Formula & Space group & Case & Theory & Lowest optical phonon at the zone centre (negative if imaginary) [cm⁻¹] \\
\hline
Cd5SSe3Te & R3m & +2.4% uniaxial strain along [11-20], other dimensions held & Stillinger-Weber (force field) & 37.74 \\